Computed values

Calculations on HfGeSe [P4/nmm, #129] (along: 0 0 1) with r2SCAN+rVV10 yield an ideal tensile strength of 3.1 GPa and a tensile strain at maximum stress of 4 %.